At the r²SCAN level, Co2NiPt9 (P4/mmm) shows a magnetization M of 0.6 Bohr magnetons per atom.